## rhombohedral Sr₂AlRuO₆ (space group R3̄m)
r2SCAN results
effective mass of electrons: 2.50 m0

## Sc3Ni2Sn4 (space group C2/m)
r2SCAN results
unscreened Drude plasma energy: 2.92 eV
lowest bare plasma energy over all polarisations: 1.94 eV
energy of the lowest plasmon mode: 14.46 eV
solar absorptance αs (opaque): 48 %
visible light transmittance of a 10 nm film: 23 %
spectral width of the indefinite-permittivity range: 0.00 eV

## CsCuF6 (space group R-3m)
r²SCAN + SOC results
energy separation of the spin-split valence bands: 0.00 meV
spin-splitting coefficient αVB: 0.00 eV Å
conduction-band spin splitting: 0.00 meV
spin-splitting coefficient αCB: 0.00 eV Å

## trigonal Ag₂GeTeO₆ (space group P3̄1c)
r²SCAN shifted to the HSE06 gap results
zero-frequency electronic refractive index: 2.03
high-frequency relative permittivity: 4.14
index of refraction n for 589 nm light: 2.11
birefringence in the long-wavelength limit: 0.033
optical anisotropy Δn (589 nm): 0.071
direct absorption edge (α = 1 μm⁻¹): 2.56 eV

## monoclinic Ag₂V₂O₇ (space group C2/m)
r2SCAN results
remark: With all its spins parallel, the crystal lies 29 meV per spin above this order in r2SCAN, which is far less than in the model. So its spins don't follow the model, and none of these values can be relied on
mean Ag spin moment together with the spin it induces in its surroundings: 0.59 μB

## orthorhombic Ta₂MoSi₆ (space group C222)
r2SCAN results
reflectance at a wavelength of 450 nm: 53 %
reflectance at a wavelength of 550 nm: 50 %
reflectance at a wavelength of 633 nm: 51 %
reflectance at a wavelength of 650 nm: 51 %

## rhombohedral germanium phosphide (space group R3m)
r²SCAN+rVV10 results
Ge 4s contribution to N(EF) in states per eV per Ge atom: 0.004
Ge 4p contribution to N(EF) in states per eV per Ge atom: 0.003
P 3p contribution to N(EF) in states per eV per P atom: 0.014

## monoclinic PaPuCl₅ (space group P2₁/m)
r²SCAN+rVV10 results
net magnetization: 1.14 μB per atom